First-principles data

Calculations on MnO<sub>6</sub>Zn<sub>5</sub> (P3m1) (uniaxial [11-20] strain of +1.5%) with PET-OMat-S (machine-learned potential) yield a cell volume per atom of 12.8 Å^3/atom. With GGA-PBEsol, we obtain for Al<sub>2</sub>HfMgO<sub>6</sub> (P4/mmm) a calculated density of 6.207 g/cc, an average nearest-neighbour interatomic distance of 1.947 Å, an a of 3.592 Å, a unit cell dimension c of 7.313 Å and an average Mg-site bond length (12 nearest neighbors) of 2.657 Å. With GGA-PBE, we obtain for CoSiV (F-43m) a hole effective mass (harmonic mean over directions) of 0.697 mₑ, a Voigt–Reuss–Hill shear modulus of 106.0 GPa, an E<sub>VRH</sub> of 268.8 GPa, a C<sub>11</sub> of 321.5 GPa and a C<sub>12</sub> of 128.7 GPa. Calculations on B<sub>2</sub>CdCo (Amm2) (pressurized to 5 GPa) with GGA-PBEsol yield a cell volume per atom of 10.3 Å^3/atom. With PET-OMat-S (machine-learned potential), we obtain for Cr<sub>2</sub>N<sub>2</sub>VW (P4mm) a wavenumber of the lowest-lying optical phonon at the Brillouin zone centre (negative if imaginary) of 128.8 cm^-1. Calculations on NbCoSn (F-43m) with GGA-PBEsol (remark: doubtful) yield a static k value of 35.6. With GGA-PBE, we obtain for CuSeS (Pca21) (+1% biaxial strain in the (001) plane) a cell volume per atom of 18.3 Å^3/atom. With GGA-PBE, we obtain for CsPbSnI5 (Fmmm) an a of 12.94 Å, a length of lattice vector b of 12.95 Å, a unit cell dimension c of 17.01 Å, a calculated density of 5.095 g/cc, an average nearest-neighbour interatomic distance of 3.225 Å and a min. Cs–1NN distance of 4.044 Å. With HSE06@PBE, we obtain for AlGaN<sub>2</sub> (R3m) a calculated VBM–CBM gap of 4.02 eV. Calculations on C<sub>5</sub>Si<sub>2</sub>Sn (P3m1) with PET-OMat-S (machine-learned potential) yield a formation energy of 0.81 eV atom⁻¹. With GGA-PBE, we obtain for AlAs<sub>4</sub>Ga<sub>3</sub> (P3m1) a formation energy of -0.37 eV atom⁻¹. With LDA, we obtain for CuO<sub>6</sub>Sr<sub>2</sub>W (Fm-3m) a formation energy of -2.60 eV atom⁻¹. With rev-vdW-DF2, we obtain for ZnSn3O4 (P4mm) (at 0.5 GPa) an a of 3.864 Å, a unit cell dimension c of 9.258 Å, a calculated density of 5.833 g/cc, an average nearest-neighbour interatomic distance of 2.155 Å, a min. O–1NN distance of 2.005 Å and a maximum first-shell O–neighbour separation r<sub>max</sub> of 2.263 Å. In experiments on unstrained Ag (Fm-3m), the density is 10.5 g/cm³ (bulk). With GGA-PBE, we obtain for Ag (C2/m) (under biaxial strain of -1.2% in the (001) plane) an a of 4.063 Å, a length of lattice vector b of 4.119 Å, a unit cell dimension c of 2.914 Å, a calculated density of 10.16 g/cc, an average nearest-neighbour interatomic distance of 2.893 Å and a min. Ag–1NN distance of 2.893 Å. With PBE+D3(BJ), we obtain for PdSeTe (P3m1) (under biaxial strain of +1% in the (11-20) plane) a N(E) within ~0.2 eV of E<sub>F</sub> of 0.484 states/eV per atom, a total energy per atom referenced to zero strain of 1.083 meV atom⁻¹ and an average of the two in-plane principal stresses (tension taken as positive) of 0.974 GPa. With GGA-PBEsol, we obtain for Hg<sub>4</sub>SeTe<sub>3</sub> (R3m) a cell volume per atom of 33.2 Å^3/atom. Calculations on GaInS<sub>2</sub> (R3m) (cell parameters taken from InGaSe<sub>2</sub>) with PBE+D3(BJ) (remark: without LO-TO splitting) yield an ω<sub>max</sub>(Γ) of 289 cm^-1. With LDA, we obtain for a two-dimensional crystal of SbScSe<sub>2</sub>Te (remark: doubtful) a CBM depth below vacuum of 4.05 eV. With GGA-PBE, we obtain for NSeZr<sub>2</sub> (P4/mmm) a N(E) within ~0.2 eV of E<sub>F</sub> of 0.611 states/eV per atom and a Fermi velocity averaged over the Fermi surface of 7.055 10⁵ m/s. Calculations on Co<sub>2</sub>MoTa (Cmmm) (applied [001]–[100] shear of +2.4%) with GGA-PBE (remark: doubtful: the k-mesh, or the interpolation on it, may be too coarse) yield a N(E) within ~0.2 eV of E<sub>F</sub> of 0.973 states/eV per atom and a Fermi velocity averaged over the Fermi surface of 3.767 10⁵ m/s. With PBE+D3(BJ), we obtain for AsAuBiBr (R3m) an effective mass of electrons of 0.41 mₑ. With PET-MAD-S 1.6 (machine-learned potential), we obtain for AlLuSe<sub>8</sub>Ta<sub>2</sub> (Cm) a Voigt–Reuss–Hill shear modulus of 22.96 GPa, an E<sub>VRH</sub> of 60.39 GPa, a ν (Hill average) of 0.315, a longitudinal sound velocity v<sub>l</sub> (polycrystalline) of 3.683 km/s, a transverse acoustic velocity v<sub>T</sub> in polycrystalline form of 1.913 km/s and a Debye temperature derived from elastic moduli of 214.1 K. With PBEsol0, we obtain for AgCu<sub>3</sub>O<sub>2</sub> (Cmce) a calculated minimum vertical band gap of 2.561 eV. With GGA-PBEsol, we obtain for FeNi<sub>6</sub>Pt (Fm-3m) an a of 7.101 Å, a calculated density of 11.19 g/cc and an average nearest-neighbour interatomic distance of 2.511 Å. Calculations on Al<sub>2</sub>BiLaO<sub>6</sub> (I-42m) (uniaxial [001] strain of -0.5%) with r²SCAN yield a hole effective mass (harmonic mean over directions) of 1.299 mₑ, a total energy per atom referenced to zero strain of 0.235 meV atom⁻¹ and a uniaxial stress σ (positive in tension) of -1.275 GPa. With LDA, we obtain for HfO<sub>8</sub>SiTi<sub>2</sub> (Pm) a cell volume per atom of 10.0 Å^3/atom. With PBE+D3(BJ), we obtain for Hf3SnS8 (P2/m) a cell volume per atom of 22.0 Å^3/atom. When O4TiZr (orthorhombic, Pbcn) at ambient pressure is measured, the density is 5.15 g/cm³ (theoretical density from unit cell). With r²SCAN, we obtain for O<sub>4</sub>TiZr (R-3m) (pressurized to 10 GPa) an a of 3.491 Å, a unit cell dimension c of 33.37 Å, a calculated density of 5.747 g/cc, an average nearest-neighbour interatomic distance of 2.058 Å, a min. O–1NN distance of 1.952 Å and a maximum first-shell O–neighbour separation r<sub>max</sub> of 2.521 Å. Calculations on As<sub>6</sub>GaIn<sub>6</sub>Sb (R3m) with r²SCAN yield a cell volume per atom of 28.6 Å^3/atom. With GGA-PBE, we obtain for O<sub>3</sub>SiSn (R32) a cell volume per atom of 11.5 Å^3/atom. With GGA-PBE, we obtain for Ga7CCl12 (R-3) (at 4 GPa) a change in cell volume of -9.900 %. With MACE-MPA-0 (machine-learned potential), we obtain for C<sub>2</sub>HgMgO<sub>6</sub> (R-3) a Voigt–Reuss–Hill shear modulus of 26.81 GPa, an E<sub>VRH</sub> of 73.63 GPa, a C<sub>11</sub> of 173.4 GPa, a C<sub>12</sub> of 93.08 GPa, a C<sub>13</sub> of 61.19 GPa and a C<sub>33</sub> of 121.2 GPa.